Calculated properties

- BaSnS$_3$ (P6$_3$/mmc): revPBE volume 27.8 Å³ per atom